alpha-quartz silicon(IV) oxide, complex formed by the O vacancy and an Al-on-Si substitution, charge state -1
functional: r2SCAN meta-GGA
Bader charge of one Si atom 3.3 Å from the defect center: 3.22 e
Bader charge of one O atom 3.4 Å from the defect center: -1.62 e
average Bader charge of 2 Si atoms 3.5 Å from the defect center: 3.22 e
Bader charge of one O atom 3.7 Å from the defect center: -1.62 e
average Bader charge of 2 O atoms 3.8 Å from the defect center: -1.62 e
Bader charge of one Si atom 3.8 Å from the defect center: 3.23 e

dissociation of adsorbed CH₃CH₂I into adsorbed CH₂CH₂I and H on Cu(111)
functional: harmonic transition-state theory on rev-vdW-DF2
remark: this method missed its lab check on barriers; a reactant or product has no intact minimum
base-10 logarithm of the forward reaction rate constant in s⁻¹ at 200 °C: -4.7
base-10 logarithm of the forward reaction rate constant in s⁻¹ at 300 °C: -1.7
base-10 logarithm of the forward reaction rate constant in s⁻¹ at 400 °C: 0.4
log10 of the reactive sticking coefficient at 300 °C: -12.2